Computed values

rVV10 run on Mo4ReS8Se2 (Cm, No. 8) finished: formation energy = -0.78 eV atom⁻¹
DFT-HSE06 run on dicesium pentafluoroaluminate (Cs2AlF5) (P4/mmm, No. 123) finished: bulk modulus = 26 GPa
PET-OMAD-S (machine-learned potential) run on Sc2CoNiGa10 (P4/mmm, No. 123), neutral scandium on the gallium site (Sc_Ga) (next to 2 Co, 7 Ga and 2 Sc), 28-atom cell, chemical potentials of the pure elements finished: defect formation enthalpy ΔHf = -0.10 eV
DFT-r2SCAN run on Sr2CoPtO6, (100)-oriented film, ~8 Å thick, outermost O replaced by Se finished: density of electronic states g(E) within roughly 0.2 eV on either side of the Fermi level = 0.287 states/eV per atom, electron spin polarization in an energy window around EF = -42.07 %, largest atomic spin magnetic moment = 2.639 Bohr magnetons
DFT-r2SCAN run on Ni2CoRu3Si4 (P2/m, No. 10) finished: density ρ = 7.569 g/cm^3, mean nearest-neighbour distance = 2.404 Å, lattice parameter along the a axis = 5.030 Å, cell length b = 3.800 Å, length of lattice vector c = 6.793 Å, lattice angle β of the conventional cell = 91.01 deg
DFT-PBEsol run on Ti2ZnAl3, (100)-oriented film, approximately 8 Å thick, indexed in the ordered unit cell, with Sn on the outermost Al sites finished: work function = 4.46 eV
PBEsol+DMFT run on CuInO3 (R3m, No. 160) finished: largest screened d-shell local moment in the paramagnetic phase = 0.117 Bohr magnetons, max. d-shell μ_inst = 0.906 Bohr magnetons, quasiparticle mass enhancement 1/Z = 1.234
DFT-HSE06 run on half-Heusler MgPdSb (110) surface, 11.1 Å thick film finished: density of electronic states g(E) within roughly 0.2 eV on either side of the Fermi level = 0.301 states/eV per atom
DFT-PBEsol run on TaNb3C4 (Pm-3m, No. 221) finished: density of electronic states g(E) within roughly 0.4 eV on either side of the Fermi level = 0.347 states/eV per atom, energy of mixing ΔE_mix (reference states: NbC and TaC, both in space group Fm-3m) = -1.496 meV per atom
DFT (LDA) run on barium metatantalate (BaTa2O6) (C2/m, No. 12) finished: orientationally averaged effective hole mass (harmonic average) = 1.314 m_e
HLE17 run on NiAl5 (110) surface (P4/mmm, No. 123), 7.9 Å thick film (remark: doubtful) finished: density of electronic states g(E) within roughly 0.2 eV on either side of the Fermi level = 0.427 states/eV per atom
DFT-r2SCAN run on Sc4BiTeSe2 (I-4m2) finished: density of electronic states g(E) within roughly 0.4 eV on either side of the Fermi level = 0.586 states/eV per atom, energy of mixing ΔE_mix (reference states: Sc4BiTe3 and Sc4BiSe3, both in space group I4/mmm) = 10.72 meV per atom
DFT (LDA) run on Sr7In3O2 (P2/m, No. 10), germanium incorporated on the indium sublattice (Ge_In) (next to 2 In and 10 Sr), site fraction 1/6 finished: density of electronic states g(E) within roughly 0.4 eV on either side of the Fermi level = 0.414 states/eV per atom
DFT-r2SCAN run on Au2In (Cmc21), (100) surface, 6.6 Å film (remark: doubtful: the cells may differ in a second way, such as a distortion that only some of them made, so their differences needn't come from the stated change) finished: work function = 4.54 eV
DFT-r2SCAN run on TaSi2C3 (Cmc21), (110) surface, 9.8 Å film finished: work function = 3.50 eV
MGGAC run on In6AlGa3P4As6 (Pm, No. 6) finished: orientationally averaged effective hole mass (harmonic average) = 0.236 m_e